Simulation summary

| crystal | system | theory | remark | result |
|---|---|---|---|---|
| amorphous In-Ga-Zn-O (In:Ga:Zn = 10:1:1) | In atom (bonded to 6 O; 3.70 Å from the defect) at an O vacancy holding one H (charge +1; as H on metal; the missing O was bonded to 2 Ga and 1 Zn; nearest metals Ga at 1.8 Å, Zn at 1.9 Å, Ga at 2.8 Å, Ga at 3.2 Å and In at 3.5 Å) | HSE06 on r2SCAN geometries | such values missed their lab check, which had only other elements; a learned potential made the glass | indium-115 quadrupolar coupling C_Q 177 MHz |
| amorphous In-Ga-Zn oxide (In:Ga:Zn = 3:1:1) | In atom (bonded to 5 O at 2.06 to 2.17 Å), defect-free, quenched sample 5 | LAK on r2SCAN geometries | such values missed their lab check, which had only other elements; a learned potential made the glass; the sign means little, as η is near 1 | indium-115 quadrupolar coupling C_Q -178 MHz |
| amorphous In-Ga oxide (In:Ga = 2:1) | In atom (bonded to 6 O at 2.06 to 2.36 Å), defect-free, quenched sample 3 | r2SCAN with semicore states | such values missed their lab check, which had only other elements; a learned potential made the glass | indium-115 quadrupolar coupling C_Q 338 MHz |
| amorphous In-Ga-Zn-O (In:Ga:Zn = 1:3:6) | In atom (bonded to 5 O; 3.65 Å from the defect) at an O vacancy with one H 2.4 Å away (charge -1; as H on metal; the missing O was bonded to 2 In, 1 Ga and 1 Zn; the metals nearest to the vacant site are In at 1.7 Å, Ga at 1.9 Å, Zn at 2.3 Å, In at 2.6 Å and Zn at 3.4 Å) | HSE06 on r2SCAN geometries | such values missed their lab check, which had only other elements; a learned potential made the glass; it may ionize in a larger cell; metals trap two of the electrons, and in HSE06 such forms are almost never as stable as charge +1 | indium-115 quadrupolar coupling C_Q 263 MHz |
| amorphous In-Ga-O with In:Ga = 3:1 | In atom (bonded to 7 O; to 6 O without the defect; 2.82 Å from the defect) at interstitial H (charge -1; as a hydroxyl; nearest metals In at 2.5 Å, In at 2.5 Å, In at 2.6 Å, In at 2.8 Å and In at 3.2 Å) | HSE06 on r2SCAN geometries | such values missed their lab check, which had only other elements; a learned potential made the glass; metals trap two of the electrons, and in HSE06 such forms are almost never as stable as charge +1; includes a lasting rearrangement of the glass; the sign means little, as η is near 1 | indium-115 quadrupolar coupling C_Q 124 MHz |
| amorphous InGaZnO4 (cooled at 270 K/ps) | In atom (bonded to 5 O; 3.35 Å from the defect) (the higher in coupling of 2 such) at an O vacancy with one H 4.6 Å away (charge +1; as H on metal; the missing O was bonded to 1 In and 3 Zn; the metals nearest to the vacant site are Zn at 1.9 Å, Zn at 2.3 Å, In at 2.6 Å, Zn at 2.9 Å and Ga at 3.2 Å) | r²SCAN | such values missed their lab check, which had only other elements; a learned potential made the glass; includes a lasting rearrangement of the glass | indium-115 quadrupolar coupling C_Q 294 MHz; EFG asymmetry parameter η 0.29 |
| amorphous In-Zn-O with In:Zn = 5:1 | In atom (bonded to 5 O; 3.03 Å from the defect) at interstitial H (charge -1; as a hydroxyl; nearest metals Zn at 2.3 Å, Zn at 2.6 Å, In at 2.7 Å, In at 2.7 Å and In at 3.0 Å) | r²SCAN | such values missed their lab check, which had only other elements; a learned potential made the glass; it may ionize in a larger cell; metals trap two of the electrons, and in HSE06 such forms are almost never as stable as charge +1; includes a lasting rearrangement of the glass | indium-115 quadrupolar coupling C_Q 310 MHz; EFG asymmetry parameter η 0.65 |
| amorphous In-Ga-O with In:Ga = 1:5 | In atom (bonded to 5 O at 2.08 to 2.16 Å), defect-free, quenched sample 6 | r2SCAN with semicore states | such values missed their lab check, which had only other elements; a learned potential made the glass | indium-115 quadrupolar coupling C_Q 314 MHz |
| amorphous In-Ga-Zn-O (In:Ga:Zn = 2:1:2) | In atom (bonded to 6 O; to 5 O without the defect; 2.73 Å from the defect) at an O vacancy holding one H (charge +1; as H on metal; the missing O was bonded to 2 In and 1 Zn; nearest metals In at 2.1 Å, Zn at 2.5 Å, Zn at 2.6 Å, In at 2.7 Å and Zn at 3.2 Å) | LAK on r2SCAN geometries | such values missed their lab check, which had only other elements; a learned potential made the glass | indium-115 quadrupolar coupling C_Q 297 MHz |
| amorphous In-Ga-Zn oxide (In:Ga:Zn = 1:2:1) | In atom (bonded to 5 O and 1 H; to 6 O without the defect; 1.80 Å from the defect) at an O vacancy holding two H (charge 0; as two H on metals; the missing O was bonded to 2 In, 1 Ga and 1 Zn; nearest metals Zn at 2.1 Å, In at 2.2 Å, Ga at 2.3 Å, In at 2.4 Å and In at 3.3 Å) | r²SCAN | such values missed their lab check, which had only other elements; a learned potential made the glass | indium-115 quadrupolar coupling C_Q 62 MHz; EFG asymmetry parameter η 0.55 |
| amorphous In-Zn-O with In:Zn = 2:1 | In atom (bonded to 5 O; to 6 O without the defect; 3.42 Å from the defect) at an O vacancy (charge +2; the missing O was bonded to 3 In; nearest metals In at 2.1 Å, In at 2.5 Å, In at 2.8 Å, Zn at 3.0 Å and Zn at 3.3 Å) | r²SCAN | such values missed their lab check, which had only other elements; a learned potential made the glass; includes a lasting rearrangement of the glass | indium-115 quadrupolar coupling C_Q 203 MHz; EFG asymmetry parameter η 0.30 |
| amorphous In-Zn oxide (In:Zn = 1:1) | In atom (bonded to 6 O; 3.41 Å from the defect) at interstitial H (charge -1; as a hydroxyl; nearest metals In at 2.6 Å, In at 2.7 Å, In at 3.2 Å, In at 3.2 Å and In at 3.4 Å) | r²SCAN | such values missed their lab check, which had only other elements; a learned potential made the glass; it may ionize in a larger cell; metals trap two of the electrons, and in HSE06 such forms are almost never as stable as charge +1 | indium-115 quadrupolar coupling C_Q -87 MHz; EFG asymmetry parameter η 0.51 |
| amorphous In-Ga-Zn-O (In:Ga:Zn = 2:3:1) | In atom (bonded to 6 O; 3.69 Å from the defect) at interstitial H (charge -1; as a hydroxyl; nearest metals In at 2.6 Å, Ga at 2.8 Å, In at 2.9 Å, Ga at 3.0 Å and In at 3.1 Å) | HSE06 on r2SCAN geometries | such values missed their lab check, which had only other elements; a learned potential made the glass; metals trap two of the electrons, and in HSE06 such forms are almost never as stable as charge +1; includes a lasting rearrangement of the glass | indium-115 quadrupolar coupling C_Q -109 MHz |
| amorphous In-Ga-O with In:Ga = 1:2 | In atom (bonded to 4 O and 1 H; to 5 O without the defect; 1.95 Å from the defect) at interstitial H (charge -1; as H on metal; nearest metals Ga at 1.8 Å, In at 2.0 Å, In at 2.7 Å, Ga at 3.2 Å and In at 3.4 Å) | HSE06 on r2SCAN geometries | such values missed their lab check, which had only other elements; a learned potential made the glass; usually not the lowest form at this charge | indium-115 quadrupolar coupling C_Q 145 MHz |
| In2O3 in the amorphous state | In atom (bonded to 5 O; 2.10 Å from the defect) at an O vacancy (charge +2; the missing O was bonded to 3 In; nearest metals In at 2.0 Å, In at 2.1 Å, In at 2.2 Å, In at 3.4 Å and In at 3.6 Å) | LAK on r2SCAN geometries | such values missed their lab check, which had only other elements; a learned potential made the glass | indium-115 quadrupolar coupling C_Q -174 MHz |
| amorphous In-Ga-Zn-O (In:Ga:Zn = 4:1:1) | In atom (neighbours O at 2.01, 2.12, 2.12, 2.27 and 2.31 Å; nearest metal Zn at 3.01 Å; 2.61 Å from the defect) at an O vacancy (charge +2; the missing O was bonded to 3 In and 1 Ga; nearest metals Ga at 2.3 Å, In at 2.6 Å, In at 2.6 Å, In at 2.6 Å and Zn at 2.7 Å) | HSE06 on r2SCAN geometries | such values missed their lab check, which had only other elements; a learned potential made the glass; the sign means little, as η is near 1 | indium-115 quadrupolar coupling C_Q -388 MHz; EFG asymmetry parameter η 0.93 |
| amorphous In-Ga-Zn-O (In:Ga:Zn = 5:1:3) | In atom (bonded to 5 O; 2.53 Å from the defect) at interstitial H (charge -1; as a hydroxyl; nearest metals In at 2.5 Å, In at 2.6 Å, In at 2.6 Å, Ga at 2.7 Å and Zn at 3.0 Å) | HSE06 on r2SCAN geometries | such values missed their lab check, which had only other elements; a learned potential made the glass; it may ionize in a larger cell; metals trap two of the electrons, and in HSE06 such forms are almost never as stable as charge +1 | indium-115 quadrupolar coupling C_Q -264 MHz |
| amorphous In-Zn-O with In:Zn = 1:3 | In atom (bonded to 5 O; 3.95 Å from the defect) at interstitial H (charge -1; as H on metal; nearest metals Zn at 1.7 Å, In at 1.9 Å, Zn at 2.2 Å, In at 2.5 Å and Zn at 2.9 Å) | LAK on r2SCAN geometries | such values missed their lab check, which had only other elements; a learned potential made the glass; usually not the lowest form at this charge | indium-115 quadrupolar coupling C_Q 174 MHz |
| amorphous In-Ga-Zn-O (In:Ga:Zn = 3:2:1) | In atom (bonded to 6 O; 3.85 Å from the defect) at an O vacancy holding two H (charge 0; as two H on metals; the missing O was bonded to 1 In, 1 Ga and 1 Zn; nearest metals Ga at 1.8 Å, Zn at 1.9 Å, In at 2.2 Å, Ga at 3.2 Å and Ga at 3.5 Å) | r²SCAN | such values missed their lab check, which had only other elements; a learned potential made the glass | indium-115 quadrupolar coupling C_Q 162 MHz; EFG asymmetry parameter η 0.64 |
| amorphous In-Ga-O with In:Ga = 1:1 | In atom (bonded to 4 O; to 5 O without the defect; 2.69 Å from the defect) at an O vacancy holding two H (charge +2; as one H on metal and a hydroxyl; the missing O was bonded to 3 In and 1 Ga; nearest metals In at 2.0 Å, In at 2.2 Å, Ga at 2.4 Å, In at 2.8 Å and In at 3.8 Å) | LAK on r2SCAN geometries | such values missed their lab check, which had only other elements; a learned potential made the glass | indium-115 quadrupolar coupling C_Q 311 MHz |
| amorphous In-Zn-O with In:Zn = 1:5 | In atom (bonded to 5 O; to 6 O without the defect; 2.58 Å from the defect) at an O vacancy (charge 0; the missing O was bonded to 1 In and 3 Zn; nearest metals Zn at 1.6 Å, Zn at 2.1 Å, Zn at 2.3 Å, In at 2.6 Å and Zn at 3.3 Å) | HSE06 on r2SCAN geometries | such values missed their lab check, which had only other elements; a learned potential made the glass | indium-115 quadrupolar coupling C_Q 266 MHz |
| amorphous In-Ga-Zn-O (In:Ga:Zn = 2:1:3) | In atom (bonded to 6 O; 2.76 Å from the defect) at an O vacancy (charge +2; the missing O was bonded to 2 In and 1 Zn; nearest metals Zn at 2.1 Å, In at 2.4 Å, In at 2.8 Å, Zn at 3.1 Å and Zn at 3.1 Å) | HSE06 on r2SCAN geometries | such values missed their lab check, which had only other elements; a learned potential made the glass; includes a lasting rearrangement of the glass | indium-115 quadrupolar coupling C_Q 351 MHz |
| amorphous In-Ga-Zn-O (In:Ga:Zn = 1:1:4) | In atom (bonded to 5 O; to 4 O without the defect; 3.39 Å from the defect) at an O vacancy (charge +2; the missing O was bonded to 1 In and 2 Zn; nearest metals Zn at 1.9 Å, Zn at 2.2 Å, Zn at 2.6 Å, In at 3.0 Å and In at 3.4 Å) | r²SCAN | such values missed their lab check, which had only other elements; a learned potential made the glass | indium-115 quadrupolar coupling C_Q 267 MHz; EFG asymmetry parameter η 0.40 |